DFT results

LC-ωPBE-D3(BJ)/SMD//B3LYP-D4 gives the hydrolytic cleavage of the Si-Si bond of SiH₂(OH)-Si(OH)₃ in liquid water (cluster model for Si) (3 additional explicit water molecules, pure water, associative pathway, not the lowest one found) (remark: this method missed its lab check) a Gibbs free energy of activation ΔG‡ at 25 °C for the greatest climb from the reactants or any previously reached minimum of 134.4 kJ/mol.
r²SCAN-D4//ωB97X-D3(BJ) gives the gas-phase protolysis Ni(tmeda)Cl2 + HI → Ni(tmeda)ClI + HCl (tmeda: tetramethylethylenediamine) (remark: the same calculation in ωB97M-V missed its lab check on activation energies; the saddle lies below the separated products) a 298 K activation enthalpy for the triplet channel measured from the separated-reactant asymptote of -24.7 kJ/mol.